* interstitial C at the coincidence interface of tetragonal MoSi2(110) with β-Si3N4(0001), one solute atom per 0.53 nm², matched at 3:1 surface cells, rotated by 29.9°, Si3N4 strained by 3.1% and 2.8%: r²SCAN (remark: not checked against measurements; an idealized interface, with no sites tried inside the Si3N4; the fracture surfaces are metastable) free-surface segregation energy from an interstitial site in bulk MoSi2 (negative if bound) (solute on the MoSi2 fracture surface) -4.03 eV